With r²SCAN, we obtain for Ti2NbRh (P4/mmm) a plasma frequency of 4.88 eV, a rms Fermi velocity of 3.73 ×10⁵ m/s, a resistivity times mean free path of 8.54 ×10⁻¹⁶ Ω m², a lowest plasma frequency of 3.42 eV, a highest plasma frequency of 5.47 eV and a resistivity times mean free path along best axis of 6.98 ×10⁻¹⁶ Ω m².

Calculations on La8Ag (I4/mmm) with r²SCAN yield a plasma frequency of 3.11 eV, a rms Fermi velocity of 2.98 ×10⁵ m/s, a resistivity times mean free path of 16.7 ×10⁻¹⁶ Ω m², a lowest plasma frequency of 2.82 eV, a highest plasma frequency of 3.63 eV and a resistivity times mean free path along best axis of 12.9 ×10⁻¹⁶ Ω m².